Computed values

crystal	symmetry	system	functional	remark	result	observed
hexagonal iron telluride FeTe	#194	-	PBEsol	-	density of states within about 0.2 eV of the Fermi level 0.833 states/eV per atom; mean Fermi velocity 3.050 10⁵ m/s; spin polarisation near the Fermi level -15.61 %; largest spin moment on one atom 1.613 μB	FeTe (P4/nmm): ordered moment 2 μB (for Fe)
tetragonal yttrium uranium oxide YUO4	#123	+2.4% biaxial strain in the (001) plane, other dimensions held	PBEsol+U+SOC	doubtful	density of states within about 0.2 eV of the Fermi level 0.203 states/eV per atom	-
trigonal SnPt2S2Se4	#156	+1.2% uniaxial strain along [1-100]	rev-vdW-DF2	-	density of states within about 0.2 eV of the Fermi level 0.151 states/eV per atom; energy relative to the unstrained cell 1.020 meV/atom; uniaxial stress, positive in tension 1.272 GPa	-
Cu3SbS4	P-43m	-	PBEsol	-	density of states within about 0.2 eV of the Fermi level 0.470 states/eV per atom	-
tetragonal Hf2Ir2Co2InGa	#115	+2% biaxial strain in the (001) plane, other dimensions held	PBEsol	-	density of states within about 0.2 eV of the Fermi level 0.617 states/eV per atom; energy relative to the unstrained cell 16.22 meV/atom; mean in-plane stress, positive in tension 8.311 GPa	-
cubic Ta-Ni compound TaNi5	#216	-	r2SCAN	-	density of states within about 0.2 eV of the Fermi level 0.691 states/eV per atom	-
orthorhombic palladium platinum germanide Pd2Pt4Ge3	#38	+2% uniaxial strain along [010], other dimensions held	r2SCAN	-	density of states within about 0.2 eV of the Fermi level 0.225 states/eV per atom; energy relative to the unstrained cell 4.203 meV/atom; uniaxial stress, positive in tension 4.384 GPa	-
trigonal Ti-Mo-Al compound Ti3MoAl2	#164	+1.5% uniaxial strain along [0001]	r2SCAN	doubtful: the average over energy may be far from the value at the Fermi level itself, and can even change the other way	density of states within about 0.2 eV of the Fermi level 0.411 states/eV per atom	-
tetragonal Ti-Ru compound Ti4Ru	#87	-	r2SCAN-L	-	density of states within about 0.2 eV of the Fermi level 1.341 states/eV per atom	-
rock-salt LuBi	#225	-0.5% uniaxial strain along [001]	WC	-	density of states within about 0.2 eV of the Fermi level 0.152 states/eV per atom; mean Fermi velocity 7.597 10⁵ m/s; energy relative to the unstrained cell 0.378 meV/atom; uniaxial stress, positive in tension -0.766 GPa	-
tetragonal HfZrCN	#99	-	HSE06	-	density of states within about 0.2 eV of the Fermi level 0.149 states/eV per atom	-
orthorhombic Zr-Ni compound Zr4Ni	#69	on the lattice of Nb4Ni	r2SCAN	-	density of states within about 0.2 eV of the Fermi level 1.121 states/eV per atom	-
rhombohedral VTa3C3Si	#160	-	r2SCAN	-	density of states within about 0.2 eV of the Fermi level 0.517 states/eV per atom	-
Ca6Mg2CN	P4/mmm	at 1 GPa	r2SCAN	-	density of states within about 0.2 eV of the Fermi level 0.830 states/eV per atom	-
Pt6In	R-3	-	PBEsol	-	density of states within about 0.2 eV of the Fermi level 0.840 states/eV per atom	-
tetragonal Pd-Au-Al compound Pd2Au2Al	#139	-	AM05+SOC	-	density of states within about 0.2 eV of the Fermi level 0.310 states/eV per atom	-
hexagonal manganese nitride Mn2N	#194	-	r2SCAN	-	density of states within about 0.2 eV of the Fermi level 0.822 states/eV per atom; shear modulus (Hill average) 202.8 GPa; Young's modulus (Hill average) 509.1 GPa; elastic constant C11 610.2 GPa; elastic constant C12 169.7 GPa; elastic constant C13 212.6 GPa	-
trigonal Fe-In compound Fe2In	#164	on the lattice of Fe2Al	HSE06	-	density of states within about 0.2 eV of the Fermi level 0.256 states/eV per atom; spin polarisation near the Fermi level -1.82 %; largest spin moment on one atom 2.814 μB	-
hexagonal Pt-Cu compound Pt5Cu	#187	-	r2SCAN	-	density of states within about 0.2 eV of the Fermi level 1.171 states/eV per atom	-
tetragonal Ti-Nb-Ru compound Ti2Nb3Ru5	#123	-	LDA	-	density of states within about 0.2 eV of the Fermi level 0.949 states/eV per atom	-
monoclinic molybdenum tantalum niobium arsenide Mo2TaNbAs6	#8	at 3 GPa	HISS	-	density of states within about 0.2 eV of the Fermi level 0.307 states/eV per atom	-
orthorhombic niobium cobalt boride NbCo2B4	#71	-	AM05	-	density of states within about 0.2 eV of the Fermi level 0.303 states/eV per atom	-
tetragonal La-Ni-Rh-Sn compound LaNiRhSn2	#129	-	r2SCAN+rVV10	-	density of states within about 0.2 eV of the Fermi level 0.480 states/eV per atom	-
hexagonal Ce-Pd-Zn compound CePd2Zn3	#191	-	r2SCAN	-	density of states within about 0.2 eV of the Fermi level 1.668 states/eV per atom; spin polarisation near the Fermi level 64.64 %; largest spin moment on one atom 0.727 μB	-
USi3	Pm-3m	+1.5% biaxial strain in the (001) plane	HSE06	doubtful: the cells may be in different spin or electronic states, so their differences needn't come from the stated change	density of states within about 0.2 eV of the Fermi level 0.461 states/eV per atom; mean Fermi velocity 5.394 10⁵ m/s; energy relative to the unstrained cell 3.100 meV/atom; mean in-plane stress, positive in tension 1.193 GPa	-
orthorhombic Ta-Mn-Al compound Ta2Mn3Al	#65	on the lattice of V2Mn3Al	PBEsol	-	density of states within about 0.2 eV of the Fermi level 0.859 states/eV per atom; spin polarisation near the Fermi level -41.83 %; largest spin moment on one atom 0.532 μB	-
Fe5Te4	I4/m	-	PBEsol	-	density of states within about 0.2 eV of the Fermi level 0.814 states/eV per atom; spin polarisation near the Fermi level -21.99 %; largest spin moment on one atom 2.312 μB	-
cubic ZrC	-	-	PBEsol	-	density of states within about 0.2 eV of the Fermi level 0.152 states/eV per atom; mean Fermi velocity 5.629 10⁵ m/s	-
molybdenum telluride MoTe2	-	freestanding sheet, +0.8% biaxial strain in its plane	r2SCAN	-	density of states within about 0.2 eV of the Fermi level 0.145 states/eV per atom; energy relative to the unstrained cell 1.614 meV/atom; mean in-plane stress, positive in tension 0.957 N/m	-
rhombohedral Li-Zn-In compound LiZnIn2	#166	-	r2SCAN+D4	-	density of states within about 0.2 eV of the Fermi level 0.349 states/eV per atom	-
MnRu5Al4	P4/mmm	-	r2SCAN	-	density of states within about 0.2 eV of the Fermi level 0.625 states/eV per atom; spin polarisation near the Fermi level 17.70 %; largest spin moment on one atom 3.340 μB	-
cubic niobium oxide NbO	#221	-	OFR2	-	density of states within about 0.2 eV of the Fermi level 0.359 states/eV per atom	-